First-principles data

Task: estimate the PBE result for orthorhombic CoMnPdPt (Pmm2, No. 25) (under uniaxial strain of -1.5% in the [100] direction, other dimensions fixed).
Answer: magnetization M 0.00 μB per atom

Task: estimate the r2SCAN result for monoclinic La2O7Si2 (P21/m, No. 11) (+1% (001) biaxial strain).
Answer: static dielectric constant 11.1

Q: What does PBEsol give for N-phase NaNbO3?
A: The energy difference ΔE with respect to the R-3 phase is 3.12 meV per atom.

Task: estimate the PBE result for Os3NiSb3As5 (Pm) (-3% biaxial strain in the (001) plane).
Answer: cell volume per atom 18.2 Å³ per atom

Q: What does PBEsol give for hexagonal Al3C4Zr2 (P63/mmc, No. 194) ([0001]–[11-20] shear strain: +3%)?
A: The mean density of states in a window of roughly ±0.4 eV centred on EF is 0.112 states/eV per atom, the energy relative to the unstrained structure is 5.701 meV per atom and the shear stress τ is 5.143 GPa.

Task: estimate the WC result for tetragonal HfO6Pb2Ti (P4/mmm, No. 123) (under an applied pressure of 4 GPa).
Answer: cell volume per atom 12.9 Å³ per atom

Q: What does AM05 give for Ga2AlAs3 (Cm)?
A: The formation enthalpy is -0.36 eV per atom.

Task: estimate the MACE-MPA-0 (machine-learned potential) result for cubic CdSe4Zn3 (P-43m, No. 215).
Answer: formation enthalpy -0.69 eV per atom